DFT results

r²SCAN gives a nearest-neighbor Al_Hf–Cu_i pair in monoclinic hafnium(IV) oxide (charge -2, atom: O with 1 Al at 1.87 Å, 1 Cu at 2.01 Å and 2 Hf at 2.13 to 2.16 Å, 1.9 Å from the defect) a ground-state Bader charge of O of -1.39 e and a change in O Bader charge relative to the perfect crystal of -0.09 e.